Formula	Symmetry	System	Method	Remark	Result
zinc-blende boron nitride	-	interstitial Ag (Ag_i), μi = μi(pure element) for every species	rev-vdW-DF2 with HSE06 band edges	a lower state may be missing; not converged with the cell's size; the guest may have taken a host atom's site; not checked against measurements	formation energy with Fermi level in mid gap 19.35 eV; most stable charge with Fermi level in mid gap 1 e
amorphous Ti30Al45C25	-	melt-quenched	GGA-PBEsol	some light atoms bonded to each other; a learned potential made the glass	shortest distance from C to the nearest C 1.37 Å; shortest distance from C to the nearest Ti 1.94 Å; shortest distance from C to the nearest Al 1.92 Å; shortest distance from Ti to the nearest Ti 2.70 Å; shortest distance from Ti to the nearest Al 2.51 Å; shortest distance from Al to the nearest Al 2.50 Å
amorphous In-Ga-Zn-O (In:Ga:Zn = 2:1:3)	-	O atom (bonded to 4 Zn; 3.95 Å from the defect) at interstitial H (charge +1; as a hydroxyl; nearest metals Zn at 2.4 Å, In at 2.7 Å, In at 2.7 Å, Zn at 2.9 Å and Zn at 3.0 Å)	r2SCAN meta-GGA	not checked against measurements; a learned potential made the glass; without the cell's charged background, about 0.2 eV higher per unit of positive charge; with the core hole its sign may differ	initial-state O 1s binding-energy shift (relative to its element's mean in the defect-free film) -0.09 eV; initial-state O 1s binding-energy shift (relative to the same atom without the defect) 0.04 eV
β-silicon nitride	-	Mg–C complex (MgSi–CN), charge 0, spin 1/2, on the N site with 3 Si at a mean 1.73 Å, about C1 symmetry, nucleus: Si with 4 N at 1.63 to 1.99 Å, 2.9 Å from the atom with the most spin	r²SCAN on HSE06 geometries	-	net spin on the atom (in its Voronoi cell) 0.021 electrons
α-gallium nitride	-	F–Al complex (FN–AlGa), charge +1, spin 1/2, about Cs symmetry, nucleus: Ga with 3 N at 1.94 Å, with the most spin	r²SCAN on HSE06 geometries	this charge is never the stable one; the isotropic part lacks core polarization; in a test radical the isotropic part was over 25% off the all-electron value	isotropic ⁶⁹Ga hyperfine coupling a 1580 MHz; axial ⁶⁹Ga hyperfine coupling b (A∥ = a + 2b) 80.0 MHz
Nb4N3	I4/mmm	interstitial Si (Si_i)	r2SCAN meta-GGA	not checked against measurements	solution energy (against bulk Si) 3.23 eV
clean β-Ga2O3(010) surface	-	Cl atom (bonded to 2 Ga of the surface) of the adsorbed product of the step TiCl4 → TiCl3* + Cl*, 0.73 nm⁻² coverage	HSE06 ΔSCF on r²SCAN+rVV10 geometries	its lab check passed, but had no case like this; the surface is metastable, as it has a lower form; the product may have lower forms	core-level Cl 2p3/2 binding energy (from the vacuum level of the adsorbate-free surface, calibrated to one measured line) 205.39 eV
ditantalum nitride	P-31m	S at a vacancy trap on the Ta sublattice, S in a Ta vacancy surrounded by 5 Ta and 1 N, N host atoms displaced from ideal sites, vacancy creation included, S supplied by H2S decomposition to H2, removed Ta to pure Ta	r²SCAN+rVV10 on rescaled r²SCAN geometries	not checked against measurements	solution energy (without zero-point energy) 2.45 eV; solution energy (with zero-point energy from r2SCAN) 2.38 eV
alpha-quartz silica	P3_221	O–S complex (O_i–S_O), charge +1, spin 1/2, about C1 symmetry, nucleus: O with 2 Si at 1.62 Å, 3.07 Å from the atom with the most spin	PBEsol on HSE06 geometries	-	isotropic ¹⁷O hyperfine coupling a -12.6 MHz; axial ¹⁷O hyperfine coupling b (A∥ = a + 2b) -3.88 MHz; quadrupole coupling eQVzz/h of ¹⁷O -4.93 MHz; net spin on the atom (in its Voronoi cell) 0.029 electrons
Mg- and Nb-codoped o-HfO2 (Pca2₁), Mg at 6.25% and Nb at 12.5% of the cation sublattice	-	fully relaxed, one Hf26Nb4Mg2O64 special quasirandom structure (SQS), single-domain, x_1 along the long axis and x_3 along P, with P referenced to fluorite	DFT-LDA	not checked against measurements	piezoelectric constant e33 -1.50 C/m²; piezoelectric constant e31 -1.62 C/m²; piezoelectric constant e32 -1.51 C/m²; piezoelectric constant e15 -0.18 C/m²; piezoelectric constant e24 0.72 C/m²
Al7BN8	Cm	Re on Al's site, an ordered alloy, on the 4b site with 4 N neighbours at a mean 1.90 Å	r2SCAN meta-GGA	-	Bader charge of the Re atom (defect charge +4) 2.40 e; Bader charge of the Re atom (defect charge +3) 2.18 e; Bader charge of the Re atom (defect charge +2) 1.93 e; Bader charge of the Re atom (defect charge +1) 1.59 e; Bader charge of the Re atom (defect charge -1) 0.77 e
amorphous indium zinc oxide with an atomic In:Zn ratio of 2:1	-	O atom (of a hydroxyl; neighbours Zn at 2.09 Å (which has 3 O), In at 2.33 Å (6 O), In at 2.35 Å (6 O); H at 0.982 Å; 0.98 Å from the defect) at interstitial H (charge -1; as a hydroxyl; nearest metals Zn at 2.4 Å, Zn at 2.6 Å, In at 2.7 Å, In at 2.8 Å and In at 2.8 Å)	r2SCAN meta-GGA	such values missed their lab check; a learned potential made the glass; it may ionize in a larger cell; metals trap two of the electrons, and in HSE06 such forms are almost never as stable as charge +1	quadrupole coupling C_Q of ¹⁷O -5.12 MHz; field-gradient asymmetry η 0.36
bilayer of α-In2Se3-type Al2Te3 (fourfold side down) sliding from AbBcA BcCaB to AbBcA CaAbC stacking	-	stacking listed bottom to top, anions in uppercase	r²SCAN+rVV10	not checked against measurements	magnitude of the electrostatic potential step across a lone α-In2Se3-type Al2Te3 layer on this lattice 1.431 V
zinc-blende InP	F-43m	Sc on In's site, charge 0, atom: In with 4 P at 2.56 Å, 4.2 Å from the defect	HSE06 ΔSCF on r²SCAN geometries	such values missed their lab check, which had only other elements; one k-point can split like atoms by about 0.3 eV	core-level In 3d binding-energy shift (relative to the perfect crystal) 0.01 eV
polar orthorhombic hafnia	Pca2_1	Ta–C complex (TaHf–CO), q = -3, 4-coordinate O site, point group C1	PBEsol at r²SCAN's lattice	-	bond length C-Ta (at the defect) 1.974 Å
amorphous Al2O3 on an amorphous SiO2 substrate	-	O vacancy with added 2 F (charge 0; 1.8 Å into the amorphous Al2O3 from the interface; nearest its centre are F at 1.1 Å, F at 1.6 Å and Al at 2.0 Å) in a stack	PBEsol on HSE06 geometries	atoms' shifts narrowly missed their lab check; one small model of the interface; includes a wider rearrangement of the stack	initial-state Al 2p binding-energy shift caused by the defect (one atom 3.0 Å from the defect's centre) 0.27 eV; initial-state O 1s binding-energy shift caused by the defect (one atom 3.0 Å from the defect's centre) 0.13 eV; initial-state O 1s binding-energy shift caused by the defect (one atom 3.1 Å from the defect's centre) -1.29 eV; initial-state O 1s binding-energy shift caused by the defect (one atom 3.2 Å from the defect's centre) 0.02 eV; initial-state O 1s binding-energy shift caused by the defect (one atom 3.3 Å from the defect's centre) -0.15 eV; initial-state O 1s binding-energy shift caused by the defect (one atom 3.6 Å from the defect's centre) 0.06 eV
N-on-O substitutional defect near the amorphous HfO2/amorphous InGa3Zn2O8 heterointerface	-	d = 1.1 Å from interface 1 into a-HfO2, local coordination 3 × Hf	HISS	one site in one model; includes a wider rearrangement of the stack; not converged with the cell's size; the same calculation in HSE06 missed its lab check	transition level above valence band of amorphous InGa3Zn2O8 (+5/+4) 2.50 eV; transition level above valence band of amorphous InGa3Zn2O8 (+4/-1) 3.09 eV
amorphous indium gallium oxide with an atomic In:Ga ratio of 1:2	-	O atom (bonded to 2 In and 2 Ga; 3.10 Å from the defect) at interstitial H (charge -1; as a hydroxyl; nearest metals Ga at 2.4 Å, Ga at 2.4 Å, Ga at 2.5 Å, In at 2.6 Å and Ga at 3.1 Å)	HSE06 on r²SCAN geometries	such values missed their lab check; a learned potential made the glass; metals trap two of the electrons, and in HSE06 such forms are almost never as stable as charge +1; includes a lasting rearrangement of the glass; the sign means little, as η is near 1	quadrupole coupling C_Q of ¹⁷O -3.57 MHz
short-circuited Re(0001)/Pca2_1-ZrO2(001)/Re(0001) heterostructure	-	monodomain layer 8 cation planes thick, abrupt junctions, hcp Re strained to be commensurate with it, P taken as the difference from cubic fluorite	LDA on r²SCAN+rVV10 geometries	the same calculation in HSE06 missed its lab check; the electrode is strained by up to 6.0%	electron barrier (interface that the polarization points away from) 1.15 eV; electron barrier (interface that the polarization points toward) 1.96 eV; hole barrier (interface that the polarization points away from) 2.69 eV; hole barrier (interface that the polarization points toward) 1.88 eV
ditantalum silicide	I4/mcm	vacancy–N complex (Va_Ta–N_i)	r2SCAN meta-GGA	-	relaxation volume (192-site supercell) -1.5 Å³; distance from the defect atom to the nearest Ta atom 2.05 Å; distance from the N defect atom to the center of the vacant site 1.52 Å; Bader charge of the N defect atom -1.55 e
reaction HF + Si(OH)3(SiH2PH2) → SiF(OH)3 + SiH3(PH2) in aqueous solution	-	in pure water, 1 M undissociated molecules, continuum solvation only	r²SCAN-D4/SMD//B3LYP-D4	checked against only a few measurements; the continuum hydrates HF too weakly	Gibbs energy of reaction at 25 °C -157.1 kJ/mol
*HCOOH → *CHOH + *O on CO*-precovered Ir(111), 7.8 CO* nm⁻²	-	1.03 nm² of surface per periodic cell	harmonic transition-state theory on rev-vdW-DF2	this method missed its lab check on clean surfaces' barriers; the layer rearranges into a higher form than its reference, and a lower one may exist; the barrier may be too high, as the path starts above the reactants' lowest state	log10 of the backward rate constant in s⁻¹ (300 °C, per site at unit coverages) 5.6
electron-impact dissociative attachment of MoF5(SH) gas forming MoF4(SH) and F⁻	-	-	CCSD(T)//ωB97X-D3(BJ)	not checked against measurements; some of this molecule's thresholds have a large triples correction	thermochemical threshold energy at 0 K -0.30 eV
H-terminated Ge(111) (one H per surface Ge atom)	-	etch step (*Ge)GeF3 + HF(g) + HF(g) → *GeH + GeF4(g) + HF(g) (HF breaking the last Ge-Ge back bond, with a second HF as the proton's relay; once the site has reacted with 2 HF), computational cell spanning 1.25 nm² in the surface plane	RPBE//r²SCAN+rVV10	r2SCAN+rVV10 missed its lab check on barriers; other bonds change too	activation barrier (from the adsorbed state) 2.44 eV; transition-state energy (relative to the separated reactants) 2.13 eV